Calculated properties

trigonal Ca₈As (space group P3̄m1) by r2SCAN => maximum magnetic moment on an individual atom 0.08 μB
hexagonal YRu₃Si₂ (space group P6/mmm) by r2SCAN (remark: the magnetic order is undecided) => maximum magnetic moment on an individual atom 0.37 μB, absolute value of the spin polarization at EF 13 %